First-principles data

With r2SCAN, we obtain for Ti3InGa2 in P4/mmm a minimum titanium–gallium bond distance d_min of 2.76 Å and a first-neighbor distance r(In–In) of 2.88 Å.
With r2SCAN, we obtain for CaAgZn10 in Pmmm a ⟨V_Bader⟩(Ca) of 13.9 Å³, a ⟨V_Bader⟩(Ag) of 21.3 Å³ and a ⟨V_Bader⟩(Zn) of 16.1 Å³.
With r2SCAN, we obtain for La6CoSn2 in Fm-3m an electric field gradient Vzz at La of 13.4 ×10²¹ V/m², a ηQ(La) of 0.00, a La quadrupolar coupling magnitude of 66.6 MHz, a position of the highest-frequency peak in the lanthanum NQR spectrum of 14.3 MHz, an electric field gradient Vzz at Co of 0.00 ×10²¹ V/m² and an electric field gradient Vzz at Sn of 0.00 ×10²¹ V/m².
Calculations on TiPdAgAl in F-43m with r2SCAN yield an interband ε2 at 3 eV of 15 and an interband ε2 at 5 eV of 10.
Calculations on Zr3AuP in Cmcm with r2SCAN yield an average QTAIM charge of Zr of 1.42 e, an average QTAIM charge of Au of -2.16 e and an average QTAIM charge of P of -2.10 e.
Calculations on Sr2CaMoO6 in P2_1/c with r2SCAN with spin–orbit coupling yield a spin splitting of the valence band of 0.00 meV, a VB spin-splitting coefficient α of 0.00 eV Å, a spin-orbit-induced spin splitting in the conduction band of 0.00 meV and a SOC-induced spin-splitting parameter α (conduction band) of 0.00 eV Å.
Calculations on CsRbPaO4 in I4mm with r2SCAN yield an average QTAIM charge of Cs of 0.85 e, an average QTAIM charge of Rb of 0.86 e, an average QTAIM charge of Pa of 2.94 e and an average QTAIM charge of O of -1.16 e.
Calculations on Pt3CuZn in C2/c with r2SCAN yield a ⟨V_Bader⟩(Pt) of 16.9 Å³, a ⟨V_Bader⟩(Cu) of 10.3 Å³ and a ⟨V_Bader⟩(Zn) of 9.9 Å³.
With r2SCAN+rVV10, we obtain for La2RhAs2 in P6_3/mmc a plasma frequency ωp of 2.85 eV, a root mean square (RMS) electron velocity on the Fermi surface of 3.19 ×10⁵ m/s, an electrical resistivity times electron MFP of 26.0 ×10⁻¹⁶ Ω m², a ħω_p,min of 0.75 eV, a maximum plasma frequency of 3.45 eV and a ρ0λ along the best axis of 18.4 ×10⁻¹⁶ Ω m².
With r2SCAN, we obtain for tin-119 Mössbauer spectra of AlSnO(BO3) in Pnma a Sn Mössbauer shift δ (w.r.t. CaSnO3 or SnO2) of 3.02 mm/s, a QS(Sn) of 1.76 mm/s, an electric field gradient Vzz at Sn of -21.1 ×10²¹ V/m² and a ηQ(Sn) of 0.09.
With r2SCAN, we obtain for KNaAl2O(AsO4)2 in Pnma a computed direct band gap of 4.57 eV.
With r2SCAN, we obtain for Ir4PtIn5 in P4/mmm (remark: metallic, and in good metals electrons carry most of the heat) a B/G of 2.89, a longitudinal sound velocity vL of 4.30 km/s, a transverse elastic wave velocity vt of 2.09 km/s, a Debye sound velocity vD of 2.35 km/s, a θD of 273 K and a κph,min of 0.72 W/m·K.